compound, symmetry, system, method, remark, intrinsic resistivity at 300 K [μΩ·cm]
YAu2Mg2, I4/mmm, on the lattice of YAu2Al2, r²SCAN, -, 17.3
WRuIrCo, Pmmm, -, GGA-PBEsol, -, 9.8
Ba2Zn2SiAl, P-6m2, on the lattice of Ba2Zn2SiSn, GGA-PBEsol, -, 60.3
Mg5Si, P-62m, -, r²SCAN, doubtful: two programs disagree under PBEsol, 15.9
Pd3Ag, I4/mmm, -, r²SCAN, -, 14.6
WRuNi2, I-4m2, -, r²SCAN, -, 19.4
BaSrMg4, Imm2, -, r²SCAN, -, 43.4
NbMo2, Cmmm, on the lattice of WMo2, r²SCAN, -, 4.2
V6RuCo, Pm-3, -, r²SCAN, -, 28.9
RbCu4S3, P4/mmm, -, r²SCAN, doubtful, 85.3
Ti4IrAu, P4/mmm, -, GGA-PBEsol, -, 42.6
IrRu2, I4/mmm, -, r²SCAN, -, 8.9
IrCu, R-3m, -, r²SCAN, doubtful, 13.0
BaZnGa3, I-4m2, -, r²SCAN, -, 25.2
Ti3InN2, P6_3/mmc, -, r²SCAN, -, 83.6
TiTaWAg, P4mm, -, GGA-PBEsol, -, 31.6